{"compound": "HfNb₁₁", "space_group": "Cmmm, No. 65", "method": "r2SCAN", "a [Å]": 4.696, "lattice constant b [Å]": 14.10, "c-axis length [Å]": 6.653, "mass per unit volume [g cm⁻³]": 9.051, "mean distance to the closest neighbouring atom [Å]": 2.832, "shortest interatomic distance d_min [Å]": 2.813}
{"compound": "TaW2Mo", "space_group": "Immm", "method": "r2SCAN", "a [Å]": 3.189, "lattice constant b [Å]": 4.492, "c-axis length [Å]": 9.079}
{"compound": "tetragonal YC2", "space_group": "I4/mmm", "system": "W substituting for Y, 1 in 16", "method": "r2SCAN", "a [Å]": 3.642, "c-axis length [Å]": 6.161, "average bond length at the dopant site (10 nearest neighbors) [Å]": 2.454, "change in average atomic volume [%]": -2.244}
{"compound": "In₃S₄", "space_group": "I4₁/amd, No. 141", "method": "PBEsol", "a [Å]": 7.793, "c-axis length [Å]": 10.92}
{"compound": "fcc Ag", "system": "substitutional iron (FeAg), 1/27 substitution", "method": "PBEsol", "a [Å]": 4.041, "average bond length at the dopant site (12 nearest neighbors) [Å]": 2.828, "change in average atomic volume [%]": -0.876}
{"compound": "PtS₂Se₂Sn", "space_group": "C2, No. 5", "system": "substitutional gallium on the tin site (GaSn), Ga doping level: 25%", "method": "r2SCAN", "a [Å]": 8.356, "lattice constant b [Å]": 8.423, "c-axis length [Å]": 5.021, "average bond length at the dopant site (6 nearest neighbors) [Å]": 2.882, "change in average atomic volume [%]": -3.256}
{"compound": "Sc2C", "space_group": "P-3m1", "system": "Ag substituting for Sc, 5.56% Ag", "method": "r2SCAN", "a [Å]": 3.316, "c-axis length [Å]": 5.607, "average bond length at the dopant site (3 nearest neighbors) [Å]": 2.434, "change in average atomic volume [%]": -1.348}
{"compound": "Al₇Y₃Zn₂", "space_group": "C2/m, No. 12", "method": "r2SCAN", "a [Å]": 9.565, "lattice constant b [Å]": 5.521, "c-axis length [Å]": 9.149}
{"compound": "Bi₂O₉Si₃", "space_group": "P6₃/m, No. 176", "system": "substitutional mercury on the bismuth site (HgBi), 1/4 substitution", "method": "r2SCAN", "a [Å]": 6.732, "c-axis length [Å]": 9.746, "average bond length at the dopant site (3 nearest neighbors) [Å]": 2.295, "change in average atomic volume [%]": -0.855}
{"compound": "Ta3Nb5C4", "space_group": "P3m1", "system": "Sc substituting for Ta (site 1 of 3), 1 in 12", "method": "r2SCAN", "a [Å]": 3.128, "c-axis length [Å]": 19.92, "average bond length at the dopant site (3 nearest neighbors) [Å]": 2.276, "change in average atomic volume [%]": 0.422}
{"compound": "C₃CrTaZr", "space_group": "Imm2, No. 44", "method": "r2SCAN", "a [Å]": 3.184, "lattice constant b [Å]": 4.507, "c-axis length [Å]": 9.401, "mass per unit volume [g cm⁻³]": 8.869, "mean distance to the closest neighbouring atom [Å]": 2.200, "shortest interatomic distance d_min [Å]": 2.177}
{"compound": "Ag4AuSnBi2", "space_group": "P-4m2", "method": "r2SCAN", "a [Å]": 4.371, "c-axis length [Å]": 9.098, "mass per unit volume [g cm⁻³]": 11.13, "mean distance to the closest neighbouring atom [Å]": 3.059, "mean nearest-neighbour (NN) distance of bismuth for a coordination number of 12 [Å]": 3.135}